Calculated properties

compound; symmetry; system; functional; thermopower S with 1e+18 carriers/cm³ at 300 K [uV/K]; thermopower S with 1e+19 carriers/cm³ at 300 K [uV/K]; thermopower S with 1e+20 carriers/cm³ at 300 K [uV/K]; thermopower S with 1e+21 carriers/cm³ at 300 K [uV/K]
monoclinic AsTeSe3; P21/m; conduction-band electrons; HSE06+SOC; 2; 2; 3; 5